DFT results

crystal; symmetry; measured; functional; result
Y2Sn3Te6; C2/m; -; r2SCAN+rVV10; "density 5.78 g/cm³; energy above competing phases 46 meV/atom; cohesive energy 3.95 eV/atom"
CoAl3Si2O10; Pca21; -; r²SCAN; "density 3.59 g/cm³; energy above competing phases 40 meV/atom; cohesive energy 6.18 eV/atom"
Y6TiV5O24; I-4m2; -; r2SCAN+U; "density 4.18 g/cm³; energy above competing phases 52 meV/atom"
Nb2MoCN2; Amm2; -; r²SCAN; "density 7.80 g/cm³; energy above competing phases 103 meV/atom; cohesive energy 6.79 eV/atom; states at Fermi level 0.19 per eV per atom"
Ca14Ti13H2O39; Pm; -; r²SCAN; "density 3.82 g/cm³; energy above competing phases 29 meV/atom; cohesive energy 6.32 eV/atom"
Pr3SbSe3; R3c; -; r2SCAN+rVV10; "density 6.83 g/cm³; energy above competing phases 24 meV/atom"
ZrSiSe; P4/nmm; density 5.98 g/cm³ (tetragonal, X-ray density); r2SCAN+rVV10; "density 5.94 g/cm³; energy above competing phases -110 meV/atom; cohesive energy 5.74 eV/atom; states at Fermi level 0.10 per eV per atom"
Pd12Cu3Sn4; I-43d; -; r²SCAN; "density 10.82 g/cm³; cohesive energy 4.22 eV/atom; states at Fermi level 0.517 per eV per atom"
Y9C3O2NF6; P1; -; r²SCAN; "density 5.39 g/cm³; cohesive energy 6.31 eV/atom; states at Fermi level 0.149 per eV per atom"
Hg2Cd2TeSe3; P-4m2; -; r2SCAN+rVV10; "density 6.81 g/cm³; energy above competing phases 52 meV/atom; cohesive energy 2.26 eV/atom"
PtBi; Pmma; -; optB86b-vdW; "density 14.57 g/cm³; energy above competing phases 81 meV/atom; states at Fermi level 0.58 per eV per atom"
TlZr2AsS2; R-3m; -; r²SCAN; "density 5.87 g/cm³; cohesive energy 5.00 eV/atom; states at Fermi level 0.533 per eV per atom"
Mn8Ir9Au5Al4; Cmmm; -; r²SCAN; "density 14.28 g/cm³; energy above competing phases 44 meV/atom; cohesive energy 5.23 eV/atom; states at Fermi level 0.33 per eV per atom"
CoPtHg8; Pm-3m; -; r²SCAN; "density 12.90 g/cm³; energy above competing phases 76 meV/atom; cohesive energy 1.41 eV/atom; states at Fermi level 0.44 per eV per atom"
SbTe5; P2/m; -; r2SCAN+rVV10; "density 6.64 g/cm³; energy above competing phases 67 meV/atom; cohesive energy 2.54 eV/atom; states at Fermi level 0.46 per eV per atom"
Sr3Zn3Te2O12; Ia-3d; -; r2SCAN+rVV10; "density 5.72 g/cm³; energy above competing phases -23 meV/atom; cohesive energy 4.64 eV/atom"